[rev-vdW-DF2] HfSnPtSe6 (P3m1): ΔHf = -0.68 eV/atom
[r2SCAN+D3(BJ)] Si₂H₂Cl₄ (P2₁/c, No. 14): cell volume per atom = 23.0 Å³ per atom
[TPSS] layered LiNiO₂ (R-3m, No. 166): magnetic moment = 0.25 Bohr magnetons per atom
[BEEF-vdW] lithium gold selenide (LiAuSe) (Cmcm, No. 63) (remark: doubtful: it relaxed to a cell whose proportions differ from the given one's by over 8%): cell volume per atom = 25.8 Å³ per atom
[PBEsol] Ag₂CdSnTeS₂Se (Cm, No. 8), -1.2% [010] uniaxial strain: total energy per atom referenced to zero strain = 0.530 meV per atom, applied uniaxial stress (σ > 0 for tension) = -0.494 GPa
[PBEsol] Na₂ScBiSe₂S₂ (P2/m, No. 10), +1.5% biaxial strain in (001), no Poisson relaxation: hole effective mass (harmonic mean over directions) = 0.398 m0, median optical transition energy = 4.001 eV, total energy per atom referenced to zero strain = 3.620 meV per atom, ⟨σ∥⟩ (tension positive) = 1.762 GPa
[r2SCAN] WMn2B4 (Immm), +4.5% biaxial strain in the (010) plane (remark: doubtful): cell volume per atom = 9.1 Å³ per atom
[PBEsol] iridium nickel indium carbide (Ir₂Ni₄In₂C) (P4/mmm, No. 123): cell volume per atom = 12.7 Å³ per atom